DFT results

r2SCAN meta-GGA run on La3Pt4Zn7 (C2/m), (001) surface finished: surface energy γ = 0.90 J/m^2
r2SCAN+rVV10 run on hexagonal antiperovskite Ba3SbN (P63/mmc), (10-11) surface (remark: may be polar) finished: surface energy γ = 0.65 J/m^2
r2SCAN meta-GGA run on tetragonal Li2MnSiS4 (I-4, no. 82), (100) face finished: surface energy γ = 0.66 J/m^2
r2SCAN meta-GGA run on cubic tungsten dinitride (WN2) (Fd-3m, no. 227), (100) face finished: surface energy γ = 1.10 J/m^2